Simulation summary

A neutral Rh-on-Ru antisite in Zr3RuRh2 in P4/mmm (24-atom cell) was studied in r2SCAN, where its average outward relaxation of the first-neighbor shell around the defect equals 0.001 angstrom and its greatest distance moved by any host atom equals 0.057 angstrom. Neutral antisite strontium on the calcium sublattice in Sr2CaCu2 in No. 127 (30 atoms per supercell, pure elements as reference) was studied in r²SCAN+SOC (remark: doubtful: it includes the strain energy of another functional's geometry), where its formation energy equals 0.13 eV. Ga4Al3As7 in No. 5 was studied in HSE06, where its calculated maximum gap around the Fermi energy equals 2.065 eV and its calculated electronic gap between occupied and empty levels equals 2.065 eV. Within optB88-vdW, a neutral Nb vacancy (next to 12 Nb and 2 Ru) in Nb4Ru in P-1 (35-atom cell) is found to have an electronic density of states near the Fermi level (within about 0.4 eV) of 0.883 states/eV per atom. Within SOGGA, the Mg5PdAg4(1 1 0) surface in No. 123 (9.2-Å-thick slab) (remark: doubtful: it includes the strain energy of another functional's geometry) is found to have a surface energy per unit area of 1.13 J m-2. Within BLYP+D3, α-NaN3 is found to have a hole effective mass (harmonic mean over directions) of 2.268 m₀. A neutral C vacancy in Zr3CN2 in P-6m2 (36-atom cell) was studied in BEEF-vdW, where its electronic density of states near the Fermi level (within about 0.4 eV) equals 0.301 states/eV per atom. Within r2SCAN, a barium dopant on an yttrium site in M-type YTaO4 (1 out of 4) is found to have a net spin magnetisation per cell of 1 μ_B and a maximum local spin moment of 0.449 μ_B. A neutral interstitial fluorine atom in Ga3AlN3As in No. 8 (calculated in a cell of 32 atoms) was studied in r²SCAN+D3(BJ)-ATM, where its electronic density of states near the Fermi level (within about 0.4 eV) equals 0.051 states/eV per atom. ZrNb2VN4 in No. 25 was studied in TPSS (remark: doubtful: it includes the strain energy of another functional's geometry), where its formation energy per atom equals -1.19 eV/atom. Within PBEsol, IrRhZn4Si2 in P-6m2 is found to have a formation energy per atom of -0.42 eV/atom. Ru2AlSi in No. 123 was studied in LDA, where its electronic density of states near the Fermi level (within about 0.2 eV) equals 0.446 states/eV per atom and its mean Fermi velocity ⟨vF⟩ equals 5.492 10⁵ m/s. P substituting for N in Sc3InN2 in P63/mmc (25% P) was studied in r2SCAN, where its unit cell dimension a equals 3.329 angstrom, its c-axis lattice parameter equals 20.56 angstrom, its average nearest-neighbor distance at the 6-coordinate dopant site equals 2.516 angstrom and its per-atom volume change ΔV/V0 equals 8.530 %. Ca substituting for Na (6-fold site) in Fr2Na3I5 in C2/m (1 in 9) was studied in PBEsol (remark: doubtful), where its energy of substitution equals 0.63 eV. Ca2BiF in No. 129 was studied in optB88-vdW (remark: without LO-TO splitting), where its highest Γ-point phonon frequency equals 298 cm⁻¹. Within r2SCAN, a neutral native molybdenum interstitial in ordered W0.5Mo0.5Se2 in No. 187 (24 atoms per supercell, pure elements as reference) (remark: doubtful: it includes the strain energy of another functional's geometry) is found to have a formation energy of 4.16 eV. the Ba4PBiO(1 0 0) surface in No. 107 (5.1-Å-thick slab) was studied in LDA (remark: doubtful), where its calculated bandgap equals 1.23 eV. A hafnium dopant on an yttrium site in YIrSi in No. 62 (with 6.25% hafnium) was studied in r2SCAN, where its unit cell dimension a equals 6.825 angstrom, its cell parameter along the b axis equals 4.204 angstrom, its c-axis lattice parameter equals 7.434 angstrom, its average nearest-neighbor distance at the 16-coordinate dopant site equals 3.139 angstrom and its per-atom volume change ΔV/V0 equals -0.747 %. the Hf2Rh6C(1 1 1) surface in No. 225 (4.6-Å-thick slab) was studied in HSE12 (remark: doubtful), where its electronic density of states near the Fermi level (within about 0.2 eV) equals 0.679 states/eV per atom. A lead dopant on a tantalum site (3-fold site) in hexagonal perovskite Ba5Ta4O15 (1 out of 4) was studied in r2SCAN, where its unit cell dimension a equals 5.822 angstrom, its c-axis lattice parameter equals 12.05 angstrom, its average nearest-neighbor distance at the 3-coordinate dopant site equals 2.085 angstrom and its per-atom volume change ΔV/V0 equals 2.469 %. Within HSE06, a (11-20) film of TiSe (thickness ≈ 8 Å, S substituted for the outermost Se) is found to have a calculated bandgap of 0.00 eV. the MgScRhZn(1 1 0) surface in No. 216 (6.8-Å-thick slab) was studied in LDA (remark: doubtful: it includes the strain energy of another functional's geometry), where its surface energy per unit area equals 1.64 J m-2. Within r²SCAN+D3(BJ), a neutral selenium vacancy defect (site 2 of 3) in ordered Hf0.5Ti0.5Se1.5Te0.5 in No. 6 (24 atoms per supercell, pure elements as reference) is found to have a formation energy of 3.04 eV. the RaN2(0 1 0) surface in No. 15 (4.5-Å-thick slab) was studied in r2SCAN, where its surface energy per unit area equals 0.69 J m-2. In experiments on undoped Ca2Nb2O7 (phase not stated), the band gap is 4.3 eV (powder). Within r2SCAN, a lutetium dopant on a niobium site in cubic pyrochlore Ca2Nb2O7 (1 out of 8) is found to have a calculated maximum gap around the Fermi energy of 3.037 eV and a calculated electronic gap between occupied and empty levels of 0.000 eV. Within r2SCAN, a neutral As-on-Sb antisite (site 2 of 3) in InGa5AsSb5 in P2 (24-atom cell) is found to have an average outward relaxation of the first-neighbor shell around the defect of -0.122 angstrom and a greatest distance moved by any host atom of 0.128 angstrom. the Ti2VC(11-20) surface in No. 194 (5.9-Å-thick slab) was studied in HSE06 (remark: doubtful: it includes the strain energy of another functional's geometry), where its surface energy per unit area equals 2.23 J m-2. A sheet of PoHgSe2 in C2/m (4 layers) was studied in revTPSS, where its hole effective mass (harmonic mean over directions) equals 0.518 m₀. A lead dopant on a magnesium site (site 2 of 3) in CaMg5Pt6 in No. 65 (1 out of 15) was studied in r²SCAN+rVV10 (remark: doubtful: it includes the strain energy of another functional's geometry), where its energy of substitution equals 1.42 eV. Within WC, a sheet of LaH2Cl is found to have an IP of 6.02 eV. A neutral tantalum vacancy defect in TiTa2Mo3 in No. 123 (24 atoms per supercell, pure elements as reference) was studied in PBEsol, where its formation energy equals 4.53 eV. the Zr2NiS4(0 1 0) surface in No. 8 (9.1-Å-thick slab) was studied in r2SCAN, where its calculated bandgap equals 0.38 eV.